When gaseous BH(OH) (name: hydrido(hydroxo)boron) is calculated with ωB97X-D3(BJ), the ZPE correction is 0.652 eV.

We ran optB88-vdW on rev-vdW-DF2 geometries on an ordered monolayer of the carboxylic acid C19H38O2 (R-COOH → RCOO* + ½ H2, R = octadecyl) on pristine Mo(110) (molecular coverage 4.09 nm⁻², 2 per periodic cell) (remark: this kind of calculation missed its lab check; such changes were mostly too negative; noisy by about 0.05 eV; a carboxylate has bent over, and binds through its carbon too) and found that its work-function modification Δϕ due to the coating is -0.83 eV.

When gaseous BMe2I (name: iododimethylborane) is calculated with B2GP-PLYP-D3(BJ)//ωB97X-D3(BJ) (remark: not checked against measurements; the ion is at best metastable), the adiabatic electron affinity is -0.02 eV and the anion VDE is 0.86 eV.

We ran harmonic transition-state theory on optB88-vdW//rev-vdW-DF2 on the reaction SiBr3Cl* → SiBr3* + Cl* on Si/Ti-terminated C54-TiSi2(131) (axes a < b < c) (remark: the same calculation in rev-vdW-DF2 missed its lab check on barriers; it probably has a faster way to split; only an estimate, as no saddle converged; a reactant or product has no intact minimum) and found that its log10 of the site-normalized backward rate constant in s⁻¹ at unit coverages, 300 °C is -9.4.

When the reaction O-H* + CoCp(CO)2 → O-Co(CO)2* + CpH (CoCp(CO)2 = dicarbonyl(cyclopentadienyl)cobalt) on SiOCH model surface of methylated a-SiO2 (2.8 Si-CH3/nm², 1.4 OH/nm²) (supercell area of 1.45 nm²) is calculated with HSE06-D3(BJ)//r²SCAN+rVV10 (remark: not checked against measurements; a structure isn't fully relaxed; one patch of a glass that a learned potential made; the slab may have a lower form), the ΔE_rxn (separated reactants → separated products) is 1.38 eV and the byproduct desorption energy, E_des is 0.71 eV.

We ran r²SCAN+rVV10 on vacancy-compensated Mg-doped Pca2₁ HfO2, Mg on 3.12% of cation sites and vacancies on 1.56% of O sites (single-domain (111) epitaxial film at +1% in-plane biaxial strain, single Hf31MgO63 SQS, 1 ∥ long axis, 3 ∥ polarization defined relative to the fluorite phase) (remark: not checked against measurements) and found that its stiffness coefficient C44 is 88 GPa, its stiffness coefficient C55 is 81 GPa and its stiffness coefficient C66 is 122 GPa.

We ran PBE0-D3(BJ) on the gas-phase reaction [GaPh3]2 → 2 GaPh3 (remark: not checked against measurements; the dimer is a loose pair) and found that its reaction enthalpy for dissociation at 298 K is 66.7 kJ/mol and its reaction entropy at 298 K and 1 bar is 210 J/(mol K).

When the gas-phase reaction TaCp(CO)4 → Ta(CO)4 + Cp is calculated with CCSD(T)//PBE0-D3(BJ) (remark: not checked against measurements), the ΔrH(298 K) is 525.4 kJ/mol.

We ran r2SCAN on 4H-SiC (P63mc) with P on 0.781% of the C sites (3.8×10²⁰ cm⁻³) (periodic array of neutral dopants, site beside 4 Si (quasi-cubic), at the undoped r2SCAN lattice, site symmetry 3m, no spin-orbit coupling) (remark: not checked against measurements; another form is close in energy, and other methods may prefer it) and found that its energy shift on doping of the lowest component of the split conduction band minimum is -0.105 eV, its spectral weight (split conduction band edge, lowest level) is 24 %, its E(2nd-lowest split CBM level, doped) − E_CBM(undoped) is -0.021 eV, its spectral weight of the second-lowest level formed by splitting of the conduction band edge Ec is 66 %, its shift of the third-lowest component of the split CBM relative to the undoped CBM is 0.074 eV and its spectral weight of the third-lowest level into which the conduction band edge splits is 8 %.

When the reaction Ru(chd)(CO)3 → C9H7O3Ru* + H* (by C-H scission, on the surface's metal atoms; Ru(chd)(CO)3 = tricarbonyl(1,3-cyclohexadiene)ruthenium) at a full inhibitor layer of pyridine (bound by pyridine → C5H4N* + ½ H2; 4.5 per nm²) on bare TiN(100) (1.78 nm² cell, gas at 10 Pa) is calculated with transition-state theory on optB88-vdW//r²SCAN+rVV10 (remark: not checked against measurements; from a constrained structure, not a true saddle; its electronic state is in doubt; with estimated vibrations), the base-10 logarithm of the unimolecular rate constant from the adsorbed state in s⁻¹ at 250 °C is -21.0.

When self-localized holes in the peroxide configuration (q = +2) in an amorphous In-Ga-O network with 3 In to every 1 Ga (within a few angstroms of one oxygen site at the valence band top, originally bonded to gallium at 1.90 Å and indium at 2.13 and 2.18 Å, Fermi level at the conduction band bottom, relative to the film without the defect) is calculated with HSE06 (remark: a learned potential made the glass; not checked against measurements, and a related check on crystals missed; one site in one model; includes a lasting rearrangement of the glass), the formation energy in charge state +2 is 2.24 eV.

When the gas-phase dissociative ionization e⁻ + ZrCpCl3 → ZrCpCl2 + Cl⁺ + 2 e⁻ is calculated with ωB97M-V//ωB97X-D3(BJ) (remark: not checked against measurements), the 0 K thermochemical threshold energy is 17.68 eV.